DFT results

(001) silicon with a nitrided SiO$_2$ dielectric, O atom (bonded to 2 Si at 1.61 to 1.64 Å with an angle of 152°; 2.0 Å from the defect's centre; 5.5 Å into the amorphous SiO2 from the interface) at a Si dangling bond (backed by three O) with added F (charge 0; 5.6 Å into the amorphous SiO2 from the interface) in a stack
functional: HSE06
remark: one small model of the interface
IAO partial charge on O in the ground state: -0.91 e

Br⁻ production by DEA to gas-phase AlCl2Br with AlCl2 as the neutral fragment
functional: r2SCAN-D4//ωB97X-D3(BJ)
remark: not checked against measurements
E$_{th}$ (thermochemical, 0 K): 0.86 eV

TaN (Fm-3m), in shear on (111) along [11-2], other stresses relaxed
functional: r²SCAN
remark: in r2SCAN the structure is unstable, or nearly so, even before it's strained
deformation energy (1.4% strain in shear): 0.7 meV atom⁻¹
deformation energy (3.5% strain in shear): 4.2 meV atom⁻¹
deformation energy (7% strain in shear): 16.4 meV atom⁻¹
deformation energy (8.8% strain in shear): 24.9 meV atom⁻¹
deformation energy (9.6% strain in shear): 29.4 meV atom⁻¹
deformation energy (10.5% strain in shear): 33.6 meV atom⁻¹

gas-phase dissociation (CF3)2C=CH2⁺ → (CF3)2CCH⁺ + H, parent molecule: hexafluoroisobutene
functional: ωB97M-V//ωB97X-D3(BJ)
remark: not checked against measurements
energy change on dissociation at 0 K: 3.14 eV